First-principles data

AM05 gives TiMnFePt in F-43m (remark: doubtful: it includes the strain energy of another functional's geometry) an enthalpy of formation of -0.35 eV/atom.
revTPSS gives the neutral Sr_Te defect in monoclinic SrTeO4 in C2/c, monoclinic (24-atom cell) a net magnetic moment of the simulation cell (spin only) of 0.001 μB and a maximum site-projected spin moment of 0.303 μB.
r2SCAN-L gives the Zn_Ga defect (site 6 of 8) in trigonal ordered GaP0.875As0.125 in P3m1, trigonal (1 in 24) (remark: doubtful: it includes the strain energy of another functional's geometry) a substitution energy E_sub of 0.77 eV.
BEEF-vdW predicts that the hexagonal intermetallic ZrTi5 (10-10) surface in P-62m, hexagonal (13.3 Å film) (remark: doubtful: it includes the strain energy of another functional's geometry) has a surface energy of 2.06 J/m2.